Calculated properties

## amorphous In-Zn-O with In:Zn = 1:1, O atom (bonded to 2 In and 2 Zn; 2.77 Å from the defect) at an O vacancy with one H 2.0 Å away (charge -1; as H on metal; the missing O was bonded to 1 In and 3 Zn; the metals nearest to the vacant site are In at 1.6 Å, Zn at 1.9 Å, Zn at 2.1 Å, Zn at 2.6 Å and Zn at 3.3 Å)
r²SCAN results
remark: such values missed their lab check; a learned potential made the glass; it may ionize in a larger cell; metals trap two of the electrons, and in HSE06 such forms are almost never as stable as charge +1; the sign means little, as η is near 1
oxygen-17 quadrupolar coupling C_Q: 1.37 MHz
EFG asymmetry parameter η: 0.90

## amorphous phase of In-Ga-Zn-O with 10:1:1 cation stoichiometry, O atom (bonded to 3 In and 1 Zn; 3.42 Å from the defect) at an O vacancy (charge 0; the missing O was bonded to 3 In; nearest metals In at 2.1 Å, In at 2.2 Å, In at 2.8 Å, In at 3.6 Å and In at 3.6 Å)
r²SCAN results
remark: such values missed their lab check; a learned potential made the glass; it may ionize in a larger cell; includes a lasting rearrangement of the glass
oxygen-17 quadrupolar coupling C_Q: 2.85 MHz
EFG asymmetry parameter η: 0.58

## amorphous phase of In-Ga-Zn-O with 1:4:1 cation stoichiometry, O atom (bonded to 1 In and 2 Ga; 2.90 Å from the defect) at an O vacancy with one H 2.5 Å away (charge +1; as H on metal; the missing O was bonded to 3 Ga; the metals nearest to the vacant site are Ga at 1.8 Å, Ga at 2.2 Å, Ga at 2.3 Å, Zn at 2.8 Å and Ga at 3.1 Å)
r²SCAN results
remark: such values missed their lab check; a learned potential made the glass
oxygen-17 quadrupolar coupling C_Q: -5.22 MHz
EFG asymmetry parameter η: 0.82

## amorphous phase of In-Ga-Zn-O with 3:2:1 cation stoichiometry, O atom (bonded to 1 In, 1 Ga and 2 Zn; to 1 In, 1 Ga and 1 Zn without the defect; 2.16 Å from the defect) at interstitial H (charge -1; as H on metal; nearest metals In at 1.8 Å, Ga at 2.0 Å, Zn at 2.0 Å, Ga at 2.8 Å and Ga at 3.1 Å)
r²SCAN results
remark: such values missed their lab check; a learned potential made the glass; usually not the lowest form at this charge
oxygen-17 quadrupolar coupling C_Q: 1.84 MHz
EFG asymmetry parameter η: 0.80

## amorphous phase of In-Ga-Zn-O with 2:3:1 cation stoichiometry, O atom (bonded to 1 In and 2 Ga at 1.86 to 2.20 Å), quenched, defect-free, sample ID 6
LAK on r²SCAN geometries results
remark: such values missed their lab check; a learned potential made the glass
oxygen-17 quadrupolar coupling C_Q: 5.40 MHz

## amorphous Ga2O3, O atom (bonded to 3 Ga; 3.48 Å from the defect) at interstitial H (charge +1; as a hydroxyl; nearest metals Ga at 2.5 Å, Ga at 2.5 Å, Ga at 2.8 Å, Ga at 2.9 Å and Ga at 3.2 Å)
LAK on r²SCAN geometries results
remark: such values missed their lab check; a learned potential made the glass; includes a lasting rearrangement of the glass
oxygen-17 quadrupolar coupling C_Q: 5.74 MHz

## amorphous In-Zn oxide (In:Zn = 1:2), O atom (bonded to 2 In and 2 Zn; 3.66 Å from the defect) at an O vacancy (charge 0; the missing O was bonded to 2 In and 1 Zn; nearest metals In at 1.6 Å, Zn at 1.6 Å, In at 2.1 Å, Zn at 2.9 Å and Zn at 3.2 Å)
r²SCAN results
remark: such values missed their lab check; a learned potential made the glass
oxygen-17 quadrupolar coupling C_Q: 3.91 MHz
EFG asymmetry parameter η: 0.04

## amorphous phase of In-Ga-Zn-O with 5:1:6 cation stoichiometry, O atom (bonded to 2 In, 1 Ga and 1 Zn; 3.96 Å from the defect) at interstitial H (charge -1; as H on metal; nearest metals In at 1.8 Å, In at 1.9 Å, In at 2.8 Å, Ga at 3.1 Å and In at 3.5 Å)
r²SCAN results
remark: such values missed their lab check; a learned potential made the glass; usually not the lowest form at this charge; includes a lasting rearrangement of the glass
oxygen-17 quadrupolar coupling C_Q: 3.66 MHz
EFG asymmetry parameter η: 0.72

## amorphous In-Ga oxide (In:Ga = 1:2), O atom (bonded to 1 In and 2 Ga at 1.85 to 2.45 Å), defect-free, quenched sample 8
r²SCAN with semicore states results
remark: such values missed their lab check; a learned potential made the glass
oxygen-17 quadrupolar coupling C_Q: 4.45 MHz

## amorphous Ga-Zn-O with Ga:Zn = 2:1, O atom (bonded to 2 Ga and 1 Zn; 2.85 Å from the defect) at an O vacancy holding one H (charge +1; as H on metal; the missing O was bonded to 3 Ga; nearest metals Ga at 1.7 Å, Ga at 2.1 Å, Ga at 3.0 Å, Ga at 3.0 Å and Zn at 3.1 Å)
r²SCAN results
remark: such values missed their lab check; a learned potential made the glass
oxygen-17 quadrupolar coupling C_Q: -4.65 MHz
EFG asymmetry parameter η: 0.67

## amorphous Ga-Zn oxide (Ga:Zn = 1:5), O atom (bonded to 4 Zn; 3.55 Å from the defect) at an O vacancy (charge 0; the missing O was bonded to 2 Ga and 1 Zn; nearest metals Ga at 1.6 Å, Ga at 1.8 Å, Zn at 2.5 Å, Zn at 3.0 Å and Zn at 3.4 Å)
r²SCAN results
remark: such values missed their lab check; a learned potential made the glass
oxygen-17 quadrupolar coupling C_Q: -1.61 MHz
EFG asymmetry parameter η: 0.80

## amorphous phase of In-Ga-Zn-O with 1:1:2 cation stoichiometry, O atom (bonded to 2 In and 1 Ga; 3.40 Å from the defect) at an O vacancy holding two H (charge 0; as two H on metals; the missing O was bonded to 1 Ga and 2 Zn; nearest metals Ga at 1.9 Å, Zn at 1.9 Å, Zn at 2.1 Å, Zn at 3.1 Å and Ga at 3.3 Å)
r²SCAN results
remark: such values missed their lab check; a learned potential made the glass
oxygen-17 quadrupolar coupling C_Q: 5.19 MHz
EFG asymmetry parameter η: 0.57

## a-InGaZnO₄ at a low density of 5.53 g/cm³, O atom (bonded to 2 In and 1 Zn; 3.62 Å from the defect) at interstitial H (charge +1; as a hydroxyl; nearest metals Ga at 2.3 Å, Zn at 2.3 Å, Zn at 2.7 Å, Ga at 2.8 Å and In at 3.0 Å)
HSE06 on r²SCAN geometries results
remark: such values missed their lab check; a learned potential made the glass
oxygen-17 quadrupolar coupling C_Q: 6.10 MHz

## amorphous In-Ga-O with In:Ga = 2:1, O atom (bonded to 3 In and 1 Ga at 1.89 to 2.32 Å), quenched, defect-free, sample ID 3
LAK on r²SCAN geometries results
remark: such values missed their lab check; a learned potential made the glass
oxygen-17 quadrupolar coupling C_Q: 2.41 MHz

## amorphous In-Zn-O with In:Zn = 1:5, O atom (bonded to 4 Zn; 3.52 Å from the defect) at an O vacancy with one H 2.7 Å away (charge -1; as H on metal; the missing O was bonded to 4 Zn; the metals nearest to the vacant site are Zn at 1.6 Å, Zn at 1.7 Å, Zn at 1.7 Å, Zn at 2.8 Å and Zn at 3.1 Å)
r²SCAN results
remark: such values missed their lab check; a learned potential made the glass; metals trap two of the electrons, and in HSE06 such forms are almost never as stable as charge +1
oxygen-17 quadrupolar coupling C_Q: 1.44 MHz
EFG asymmetry parameter η: 0.71

## amorphous In-Zn oxide (In:Zn = 5:1), O atom (bonded to 3 In; 2.72 Å from the defect) at interstitial H (charge +1; as a hydroxyl; nearest metals In at 2.6 Å, In at 2.6 Å, In at 2.6 Å, In at 2.8 Å and In at 3.4 Å)
LAK on r²SCAN geometries results
remark: such values missed their lab check; a learned potential made the glass
oxygen-17 quadrupolar coupling C_Q: 4.41 MHz

## amorphous Ga-Zn-O with Ga:Zn = 1:1, O atom (bonded to 2 Ga and 1 Zn; 3.74 Å from the defect) at an O vacancy with one H 2.5 Å away (charge -1; as H on metal; the missing O was bonded to 1 Ga and 2 Zn; the metals nearest to the vacant site are Ga at 1.6 Å, Zn at 1.7 Å, Zn at 2.2 Å, Ga at 2.9 Å and Ga at 3.3 Å)
HSE06 on r²SCAN geometries results
remark: such values missed their lab check; a learned potential made the glass; metals trap two of the electrons
oxygen-17 quadrupolar coupling C_Q: 4.62 MHz

## amorphous In-Ga-O with In:Ga = 1:5, O atom (bonded to 3 Ga; 4.00 Å from the defect) at an O vacancy holding one H (charge +1; as H on metal; the missing O was bonded to 4 Ga; nearest metals Ga at 1.9 Å, Ga at 2.2 Å, Ga at 2.3 Å, Ga at 2.5 Å and Ga at 3.3 Å)
HSE06 on r²SCAN geometries results
remark: such values missed their lab check; a learned potential made the glass
oxygen-17 quadrupolar coupling C_Q: 2.84 MHz

## amorphous In-Zn-O with In:Zn = 2:1, O atom (bonded to 2 In and 1 Zn; 3.30 Å from the defect) at interstitial H (charge +1; as a hydroxyl; nearest metals Zn at 2.4 Å, In at 2.6 Å, In at 2.7 Å, In at 2.7 Å and Zn at 3.0 Å)
r²SCAN results
remark: such values missed their lab check; a learned potential made the glass; includes a lasting rearrangement of the glass; the sign means little, as η is near 1
oxygen-17 quadrupolar coupling C_Q: 4.05 MHz
EFG asymmetry parameter η: 0.91

## amorphous In-Ga oxide (In:Ga = 1:1), O atom (bonded to 1 In and 2 Ga at 1.83 to 2.20 Å), defect-free, quenched sample 8
LAK on r²SCAN geometries results
remark: such values missed their lab check; a learned potential made the glass
oxygen-17 quadrupolar coupling C_Q: 4.45 MHz

## amorphous In-Ga-Zn oxide (In:Ga:Zn = 2:1:3), O atom (bonded to 1 Ga and 3 Zn at 1.86 to 2.08 Å), defect-free, quenched sample 5
LAK on r²SCAN geometries results
remark: such values missed their lab check; a learned potential made the glass
oxygen-17 quadrupolar coupling C_Q: -2.24 MHz

## amorphous Ga-Zn-O with Ga:Zn = 5:1, O atom (bonded to 3 Ga at 1.87 to 1.94 Å), quenched, defect-free, sample ID 7
LAK on r²SCAN geometries results
remark: such values missed their lab check; a learned potential made the glass
oxygen-17 quadrupolar coupling C_Q: 4.69 MHz

## amorphous Ga-Zn-O with Ga:Zn = 1:2, O atom (bonded to 1 Ga and 3 Zn at 1.88 to 2.20 Å), quenched, defect-free, sample ID 3
LAK on r²SCAN geometries results
remark: such values missed their lab check; a learned potential made the glass
oxygen-17 quadrupolar coupling C_Q: 2.72 MHz

## amorphous In-Ga-O with In:Ga = 3:1, O atom (bonded to 2 In and 2 Ga at 1.94 to 2.34 Å), quenched, defect-free, sample ID 7
r²SCAN with semicore states results
remark: such values missed their lab check; a learned potential made the glass
oxygen-17 quadrupolar coupling C_Q: 2.22 MHz

## amorphous phase of In-Ga-Zn-O with 1:2:1 cation stoichiometry, O atom (bonded to 1 Ga and 2 Zn; 2.92 Å from the defect) at interstitial H (charge +1; as a hydroxyl; nearest metals Ga at 2.4 Å, Ga at 2.8 Å, Ga at 2.8 Å, Zn at 2.8 Å and Ga at 2.9 Å)
r²SCAN results
remark: such values missed their lab check; a learned potential made the glass; includes a lasting rearrangement of the glass
oxygen-17 quadrupolar coupling C_Q: 5.03 MHz
EFG asymmetry parameter η: 0.64

## amorphous phase of In-Ga-Zn-O with 3:1:1 cation stoichiometry, O atom (bonded to 2 In and 1 Ga; to 3 In and 1 Ga without the defect; 2.32 Å from the defect) at an O vacancy (charge +2; the missing O was bonded to 2 In and 1 Ga; nearest metals Ga at 2.1 Å, In at 2.2 Å, In at 2.3 Å, In at 3.1 Å and Zn at 3.4 Å)
HSE06 on r²SCAN geometries results
remark: such values missed their lab check; a learned potential made the glass
oxygen-17 quadrupolar coupling C_Q: 5.18 MHz

## amorphous In2O3, O atom (bonded to 4 In; 3.42 Å from the defect) at an O vacancy holding one H (charge -1; as H on metal; the missing O was bonded to 3 In; nearest metals In at 1.7 Å, In at 1.9 Å, In at 2.2 Å, In at 3.3 Å and In at 3.7 Å)
HSE06 on r²SCAN geometries results
remark: such values missed their lab check; a learned potential made the glass; the structure isn't a minimum in HSE06; it may ionize in a larger cell; metals trap two of the electrons, and in HSE06 such forms are almost never as stable as charge +1
oxygen-17 quadrupolar coupling C_Q: -1.30 MHz

## amorphous In-Zn-O with In:Zn = 1:3, O atom (bonded to 1 In and 3 Zn; 3.13 Å from the defect) at an O vacancy (charge 0; the missing O was bonded to 1 In and 3 Zn; nearest metals Zn at 1.5 Å, Zn at 1.5 Å, In at 2.1 Å, Zn at 2.5 Å and Zn at 3.0 Å)
HSE06 on r²SCAN geometries results
remark: such values missed their lab check; a learned potential made the glass; it may ionize in a larger cell
oxygen-17 quadrupolar coupling C_Q: 2.30 MHz